Within DFT-r2SCAN, a neutral C interstitial in YZr3N4 (space group Pm-3m) (32-atom cell, from the pure elements) (remark: doubtful) is found to have a defect formation energy of 3.9 eV.
Within DFT-r2SCAN, the Be<sub>2</sub>SrPAs (100) surface (space group I4mm) (film thickness 3.7 Å) is found to have a mean distance to the nearest neighbour of 2.299 Å and a shortest distance between two atoms of 2.122 Å.
Neutral Cu at an interstitial site in ZnMgO<sub>2</sub> (space group P6<sub>3</sub>mc) (calculated in a cell of 32 atoms) was studied in DFT-r2SCAN, where its largest shift of a host atom equals 0.787 Å.
Within HISS, Bi<sub>5</sub>SbS<sub>2</sub>Te<sub>7</sub> (space group Cm) is found to have a computed smallest direct gap of 1.107 eV and a hole mass (harmonic mean over directions) of 0.275 m_e.
Within LAK, SnGe<sub>2</sub>SiSeS<sub>7</sub> (space group P1) (remark: doubtful) is found to have a hole mass (harmonic mean over directions) of 1.434 m_e.
A (110) film of PtFeSc<sub>2</sub> (thickness ≈ 11 Å, Co substituted for the outermost Fe) was studied in DFT-PBEsol, where its computed band gap equals 0.0 eV.
Tl<sub>2</sub>ScRbCl<sub>6</sub> (space group R3) was studied in DFT-PBEsol, where its bulk modulus equals 17 GPa.
the CrMo (110) surface (space group Pm-3m) (film thickness 10.5 Å) was studied in DFT-HSE06 (remark: doubtful: it includes the strain energy of another functional's geometry), where its surface energy equals 3.5 J/m2.
Within DFT-r2SCAN, the Sn<sub>2</sub>Ga<sub>3</sub>Au<sub>8</sub> (100) surface (space group C2/m) (film thickness 20.0 Å) is found to have a mean distance to the nearest neighbour of 2.599 Å, a distance between the film's outermost nuclei of 18.56 Å and a shortest distance between two atoms of 2.532 Å.
Within DFT-HSE06, the TaTi (100) surface (space group Cmmm) (film thickness 9.3 Å) (remark: doubtful: the cells may differ in a second way, such as a distortion that only some of them made, so their differences needn't come from the stated change) is found to have a work function of 4.7 eV.
A neutral Rh vacancy in Y3Rh2AuZn3 (space group P31m) (27-atom cell) was studied in DFT-PBEsol, where its density of states within about 0.4 eV of the Fermi level equals 0.617 states/eV per atom.
Within optB86b-vdW, In<sub>2</sub>KClBr<sub>2</sub> (space group I4/mmm) is found to have a computed smallest direct gap of 1.447 eV.